First-principles data

C1 Mn1 Nb1 (space group Pnc2), +1.2% strain applied along the [001] axis by PBEsol -> volume per atom 11.7 A^3/atom
Cd2 S7 Se1 Zn6 (space group P3m1), under biaxial strain of -1.6% in the (0001) plane by Stillinger-Weber (force field) -> volume per atom 20.9 A^3/atom